DFT results

Formula, Space group, Theory, Remark, Total magnetic moment per atom [μB per atom]
CaNi4Sn2, I4/mcm, r2SCAN, -, 0.00
Sc6OsSi, Pm-3, r2SCAN, -, 0.50
MnZn2As2, P-4m2, r2SCAN, -, 0.00
CoFeSe4, P21/c, r²SCAN+rVV10, -, 0.17
Sr2CaP2, P-3m1, LAK, -, 0.00
Cs2PbF6, P-3m1, r2SCAN, -, 0.00
Ca2PbI6, R-3, r²SCAN+rVV10, -, 0.00
Mn3Si2, I4/mmm, r2SCAN, -, 1.72
Lu2S2ICl, P2/c, r²SCANh, -, 0.00
KBa2InS4, Ama2, r2SCAN, -, 0.00
Ti2Fe2Ru2SnSb, R-3m, r2SCAN, -, 0.00
Li3PdF5, Cmcm, r2SCAN, -, 0.00
V3AsCl3, R-3m, r2SCAN, -, 0.00
UTa2C3, P-3m1, r2SCAN, the magnetic order is undecided, 0.00
Cs2Cr2HCl5, Cc, r²SCAN+U+rVV10, -, 0.00
C14 YbOs2, -, r2SCAN, -, 0.14